{"formula": "alpha-aluminium oxide", "case": "calcium-zinc pair (Ca_Al–Zn_Al), ground-state structure at each charge state q", "xc": "DFT-HSE06", "remark": "the pair may not be bound; its two charges lie on unlike sites or axes; not checked against measurements", "trap level E_t − E_v (-/2-) [eV]": 1.93, "pressure coefficient of the energy separation from the VBM up to the (-1/-2) level [meV/GPa]": 15, "pressure coefficient of E_C − ε(-1/-2) [meV/GPa]": 36}